DFT results

LC-ωPBE-D3(BJ)/SMD//B3LYP-D4 with no outer waters run on the aqueous conversion of [Al(C4H4O6)(H2O)4]⁺ (octahedral, singlet, ligand bound by 1 alcohol O and 1 carboxyl O, protonated at alcohol O and carboxyl O) to [Al(C4H4O6)(H2O)3]⁺ (octahedral, singlet, ligand bound by 1 alcohol OH and 2 carboxyl O, protonated at alcohol O and coordinated alcohol O), balanced by liquid water; ligand, in any protonation state: L-tartrate (remark: not checked against measurements) finished: ΔG⦵ at 25 °C = 2.5 kJ mol⁻¹
LC-ωPBE-D3(BJ)/SMD//B3LYP-D4 with no outer waters run on aqueous conversion of [Ti(C2H3O2)(OH)3(H2O)] (distorted octahedral, singlet, ligand bound by 2 carboxyl O) to [Ti(C2H3O2)(OH)3(H2O)2] (octahedral, singlet, ligand bound by 1 carboxyl O), balanced by liquid water; ligand, in any protonation state: acetate (remark: not checked against measurements) finished: ΔG⦵ at 25 °C = 17.8 kJ mol⁻¹
ωB97M-V/SMD//B3LYP-D4 with 12 explicit outer waters and a learned potential's vibrations run on aqueous conversion of [Ru(C3H2O4)(H2O)4] (octahedral, singlet, ligand bound by 2 carboxyl O) to [Ru(C3H2O4)(H2O)5] (octahedral, singlet, ligand bound by 1 carboxyl O), balanced by liquid water; ligand, in any protonation state: malonate (remark: not checked against measurements; unsure by about 10 kJ/mol) finished: ΔG⦵ at 25 °C = 14.0 kJ mol⁻¹
PBE0-D3(BJ)/SMD//B3LYP-D4 with no outer waters run on aqueous conversion of [Co(C3H4N2)(OH)(H2O)4]⁺ (octahedral, quartet, ligand bound by 1 ring N, protonated at ring N) to [Co(C3H4N2)(OH)(H2O)3]⁺ (trigonal bipyramidal, quartet, ligand bound by 1 ring N, protonated at ring N), balanced by liquid water; ligand, in any protonation state: pyrazole (remark: not checked against measurements) finished: ΔG⦵ at 25 °C = 0.2 kJ mol⁻¹
PBE0-D3(BJ)/SMD//B3LYP-D4 with no outer waters run on aqueous conversion of [Hf(HO2)(O2)(OH)3(H2O)]²⁻ (distorted pentagonal bipyramidal, singlet, ligand bound by 3 O, protonated at O) to [Hf(HO2)(O2)(OH)3]²⁻ (trigonal prismatic, singlet, ligand bound by 3 O, protonated at O), balanced by liquid water; ligand, in any protonation state: peroxide (remark: not checked against measurements) finished: ΔG⦵ at 25 °C = -10.4 kJ mol⁻¹
r2SCAN-D4/SMD//B3LYP-D4 with no outer waters run on aqueous conversion of [Ru(NH2OH)3(H2O)3]³⁺ (octahedral, doublet, ligand bound by 2 O on N and 1 amine N, protonated at O on N and amine N ×2) to [Ru(NH2OH)3(H2O)3]³⁺ (octahedral, doublet, ligand bound by 1 O on N and 2 amine N, protonated at O on N ×2 and amine N), ligand, in any protonation state: hydroxylamine (remark: not checked against measurements) finished: ΔG⦵ at 25 °C = -4.0 kJ mol⁻¹
PBE0-D3(BJ)/SMD//B3LYP-D4 with no outer waters run on aqueous conversion of [Cu(C10H12N2O8)(H2O)]³⁻ (distorted trigonal bipyramidal, singlet, ligand bound by 2 amine N and 2 carboxyl O) to [Cu(C10H12N2O8)(H2O)]³⁻ (trigonal bipyramidal, singlet, ligand bound by 2 amine N and 2 carboxyl O), ligand, in any protonation state: ethylenediaminetetraacetate (remark: not checked against measurements) finished: ΔG⦵ at 25 °C = 3.5 kJ mol⁻¹
PBE0-D3(BJ)/SMD//B3LYP-D4 with no outer waters run on the aqueous conversion of [SnF2(H2O)] (distorted trigonal pyramidal, singlet) to [SnF2(H2O)2] (seesaw, singlet), balanced by liquid water (remark: not checked against measurements) finished: ΔG⦵ at 25 °C = 4.7 kJ mol⁻¹
LC-ωPBE-D3(BJ)/SMD//B3LYP-D4 with no outer waters run on the aqueous conversion of [In(C6H5N3)(H2O)5]³⁺ (octahedral, singlet, ligand bound by 1 ring N, protonated at ring N) to [In(C6H5N3)(H2O)6]³⁺ (pentagonal bipyramidal, singlet, ligand bound by 1 ring N, protonated at ring N), balanced by liquid water; ligand, in any protonation state: benzotriazole (remark: not checked against measurements) finished: ΔG⦵ at 25 °C = 25.5 kJ mol⁻¹
ωB97M-V/SMD//B3LYP-D4 with no outer waters run on aqueous conversion of [Pb(C2H4O7P2)(H2O)]²⁻ (distorted pyramidal, with the ion at the apex, singlet, ligand bound by 3 phosphoryl O, protonated at alcohol O) to [Pb(C2H4O7P2)(H2O)2]²⁻ (seesaw, singlet, ligand bound by 2 phosphoryl O, protonated at alcohol O), balanced by liquid water; ligand, in any protonation state: 1-hydroxyethane-1,1-diphosphonate (remark: not checked against measurements) finished: ΔG⦵ at 25 °C = 12.4 kJ mol⁻¹
ωB97M-V/SMD//B3LYP-D4 with 12 explicit outer waters and a learned potential's vibrations run on aqueous conversion of [Ru(C6H5O7)(OH)(H2O)2]⁻ (octahedral, doublet, ligand bound by 1 alcohol O and 2 carboxyl O, protonated at carboxyl O) to [Ru(C6H5O7)(OH)(H2O)2]⁻ (octahedral, doublet, ligand bound by 1 alcohol OH and 2 carboxyl O, protonated at coordinated alcohol O), ligand, in any protonation state: citrate (remark: not checked against measurements; unsure by about 10 kJ/mol) finished: ΔG⦵ at 25 °C = 5.0 kJ mol⁻¹
r2SCAN-D4/SMD//B3LYP-D4 with no outer waters run on aqueous conversion of [Zn(C2H3O2)(H2O)5]⁺ (octahedral, singlet, ligand bound by 1 carboxyl O) to [Zn(C2H3O2)(H2O)4]⁺ (octahedral, singlet, ligand bound by 2 carboxyl O), balanced by liquid water; ligand, in any protonation state: acetate (remark: not checked against measurements) finished: ΔG⦵ at 25 °C = 6.1 kJ mol⁻¹